1. La4O4(PO4)Cl (Pmn21): DFT (r2SCAN) average QTAIM charge of La 2.17 e, average QTAIM charge of P 3.86 e, average QTAIM charge of O -1.46 e, average QTAIM charge of Cl -0.81 e
2. monoclinic P2Te (C2/m): r2SCAN+rVV10 imaginary part of the interband dielectric function at 0.5 eV 20, imaginary part of the interband dielectric function at 0.75 eV 15, imaginary part of the interband dielectric function at 1 eV 12, imaginary part of the interband dielectric function at 1.25 eV 8.8, imaginary part of the interband dielectric function at 1.5 eV 8.5, imaginary part of the interband dielectric function at 2 eV 7.4
3. cubic Co2MnMo (Fm-3m): DFT (r2SCAN) average QTAIM charge of Mo 0.42 e, average QTAIM charge of Mn 0.48 e, average QTAIM charge of Co -0.45 e
4. cubic FeBaNaH6 (F-43m): DFT (r2SCAN) density of states effective mass for electrons 1.3 m0, 300 K effective density of conduction-band states NC 3.8e+19 per cm³, energy of the next same-spin conduction band above the lowest conduction band 1.52 eV, energy separation to the opposite-spin conduction band minimum 0.67 eV, effective hole mass 36 m0, valence band DOS mass 23 m0
5. tetragonal GaAuCd2Te4 (I-42m): r2SCAN+rVV10 calculated band-gap energy 0.4 eV
6. orthorhombic Rh2MgP (Pnma): DFT (r2SCAN) plasma energy ħω_p 3.65 eV, RMS Fermi velocity 4.54 ×10⁵ m/s, product of resistivity and mean free path 17.5 ×10⁻¹⁶ Ω m², smallest intraband plasma frequency 2.58 eV, ωp,max 4.24 eV, ρ × λ (best axis) 12.8 ×10⁻¹⁶ Ω m²
7. monoclinic Al3Ta4Zr2C3 (C2/c): DFT (r2SCAN) carbon 2p occupation number per atom 3.2, centroid of the occupied C 2p PDOS (EF = 0) -4.57 eV
8. monoclinic InAuS2 (P21): r2SCAN+rVV10 b-axis hole mass mh,b 0.28 m0, hole effective mass along the a axis 2.0 m0, out-of-plane hole effective mass (⊥ ab) 11 m0